Simulation summary

formula & theory & remark & refractive index at a wavelength of 1550 nm \\
\hline
amorphous Ge21Sb6Se73 & r²SCAN with HSE06's shift & a learned potential made the glass & 2.574 \\
a-Ge0.31Sb0.27Te0.42 & r²SCAN with HSE06's shift & a learned potential made the glass & 5.252 \\
amorphous Ge9Se84Te7 & r²SCAN with HSE06's shift & a learned potential made the glass & 2.706 \\
amorphous As21Ge20Ga14Se45 & r²SCAN with HSE06's shift & a learned potential made the glass & 3.126 \\